DFT results

## on Ru(10-11), the step Ru(CH3C(CH)C(CH2)CH3)(a) → Ru(a) + CH3C(CH)C(CH2)CH3(a)
harmonic transition-state theory on r²SCAN+rVV10//rev-vdW-DF2 results
remark: the same calculation in rev-vdW-DF2 missed its lab check on barriers
log10 k_fwd (s⁻¹) at 200 °C: 8.3
log10 k_fwd (s⁻¹) at 300 °C: 9.0
log10 k_fwd (s⁻¹) at 400 °C: 9.5
log10(k_rev/s⁻¹) at 300 °C, per site at unit coverages: 6.2

## surface step MoCl5* + H* → MoCl4* + HCl* on an Mo(321) slab carrying 10.8 preadsorbed H atoms per nm², 1.11 nm² cell
harmonic transition-state theory on RPBE//rev-vdW-DF2 results
remark: the layer rearranges into a higher form than its reference, and a lower one may exist; it may split as it lands; only an estimate, as no saddle converged; may be too fast, as any rise to the separated fragments isn't counted
200 °C forward rate constant per site at unit coverages, log10(k/s⁻¹): -0.4
300 °C forward rate constant per site at unit coverages, log10(k/s⁻¹): 2.4
400 °C forward rate constant per site at unit coverages, log10(k/s⁻¹): 4.4